Simulation summary

Crystal  Space group  Case  Functional  Remark  Result
amorphous indium zinc oxide with an atomic In:Zn ratio of 1:5  -  Zn atom (bonded to 4 O at 1.94 to 1.99 Å), non-defective cell, melt-quench realization 4  r2SCAN  such values missed their lab check; a learned potential made the glass  zinc-67 quadrupolar coupling C_Q 8.4 MHz; asymmetry parameter η of the electric field gradient tensor 0.84
rhodium silicide  Pnma, No. 62  vacancy-mediated migration of nickel, substitutional on the Si site, paired with a Si vacancy, b < a < c setting  RPBE on r2SCAN geometries  not checked against measurements; activation energies built on it missed their lab check  E_m along [010] 0.39 eV; upper-bound activation energy for migration in three dimensions 1.55 eV; energy of the highest solute–vacancy exchange transition state above the lowest-energy solute–vacancy pair 0.16 eV
bare Si(100), with buckled dimers (p(2×2))  -  C atom (in C5H5Mg; bonded to H, 2 C and Mg; one of 5 alike) of the adsorbed product of the step MgCp2 → Mg(C5H5)* + C5H5*, coverage 0.85 per nm²  r2SCAN ΔSCF on r2SCAN+rVV10 geometries  its lab check passed, but had no case like this; the product may have lower forms  C 1s binding energy (referenced to the vacuum level of the adsorbate-free surface, calibrated to one measured line) 289.12 eV
a-In–Ga–Zn–O with cation ratio In:Ga:Zn = 2:3:1  -  Ga atom (neighbours O at 1.83, 1.87, 1.93, 2.03 and 2.09 Å; nearest metal Ga at 3.01 Å; 2.85 Å from the defect) at interstitial H (charge +1; as a hydroxyl; nearest metals Ga at 2.6 Å, Ga at 2.6 Å, In at 2.7 Å, Zn at 2.8 Å and Ga at 2.8 Å)  LAK on r2SCAN geometries  such values missed their lab check; a learned potential made the glass; includes a lasting rearrangement of the glass  gallium-71 quadrupolar coupling C_Q 15.6 MHz; asymmetry parameter η of the electric field gradient tensor 0.76
an extra Cl atom in amorphous Ta50N32O18  -  in one cell, at the most stable site, with nearby atoms Ta 2.56, Ta 2.58, O 2.78, O 2.90, O 2.91, Ta 3.13 Å away  r2SCAN  a most stable site has a host atom moved to another place, and a lower one may have been missed; a learned potential made the glass  QTAIM charge on Cl -0.65 e; approximate partial volume of Cl 7.7 Å3; max. host atom displacement (O moves most) 4.06 Å
P  Cmce  black-phosphorus-type structure, axes a < c < b, in shear on (010) along [101], other stresses relaxed  rev-vdW-DF2  -  true shear stress τ at γ = 1.4% 0.10 GPa; true shear stress τ at γ = 3.5% 0.25 GPa; true shear stress τ at γ = 7% 0.50 GPa; true shear stress τ at γ = 10.5% 0.70 GPa; true shear stress τ at γ = 12.2% 0.75 GPa; true shear stress τ at γ = 13.2% 0.76 GPa
amorphous indium zinc oxide with an atomic In:Zn ratio of 1:3  -  O atom (bonded to 1 In and 3 Zn at 2.00 to 2.31 Å), non-defective cell, melt-quench realization 6  HSE06 on r2SCAN geometries  such values missed their lab check; a learned potential made the glass  nuclear quadrupole coupling constant C_Q of ¹⁷O -2.92 MHz
an extra Zn atom in amorphous Ir45Ta55  -  relaxed from the largest voids, mean over sites  RPBE on r2SCAN geometries  the same calculation in r2SCAN missed its lab check; a learned potential made the glass; other atoms move most in some hops; single hops understate the barrier to diffusion  minimum migration energy for one hop 1.32 eV
polar Pca2₁ phase of HfO2 with 3.12 cat.% Ca and 3.12 cat.% Mo  -  fully relaxed, single Hf30CaMoO64 SQS  PBEsol  not checked against measurements  B_VRH 204 GPa; shear modulus (Voigt–Reuss–Hill average) 107 GPa
amorphous gallium zinc oxide with an atomic Ga:Zn ratio of 1:5  -  O atom (bonded to 4 Zn at 1.96 to 2.05 Å) (the lower in coupling of 2 such), non-defective cell, melt-quench realization 6  HSE06 on r2SCAN geometries  such values missed their lab check; a learned potential made the glass; the sign means little, as η is near 1  nuclear quadrupole coupling constant C_Q of ¹⁷O -2.13 MHz
diffusive transport of silver along the Ir(111)/TiN(111) coincidence interface (TiN terminated by Ti)  -  lattices matched 16:13 by surface cells, in-plane rotation 13.9°, TiN lattice strained to fit by 0.8% and 0.8%  RPBE  the same calculation in r2SCAN missed its lab check; an idealized interface; metastable, as the host can rebuild around the defect  Ag_Ir–V_Ir pair migration barrier along [-101] 2.29 eV; Ag_Ir–V_Ir pair migration barrier along [1-21] 2.29 eV
WSe2 (2H polytype, P63/mmc) containing 3.2×10²⁰ Re atoms per cm³ on 2% of its W lattice sites  -  layered bulk, q = 0 dopants in a periodic supercell, cell fixed at the host r2SCAN+rVV10 lattice, dopant site mm2, spin-orbit coupling not included  TASK on r2SCAN+rVV10 geometries  not checked against measurements; another form is close in energy, and other methods may prefer it  VBM shift upon doping, with host-core alignment -0.014 eV; Bloch spectral weight of the VB edge 99 %; Re share of the VB edge 1.6 %; difference in valence band edge energy between spin channels (minority minus majority) 0.018 eV; E_C(doped) − E_C(undoped) with the host cores aligned -0.011 eV; Bloch spectral weight of the CB edge 73 %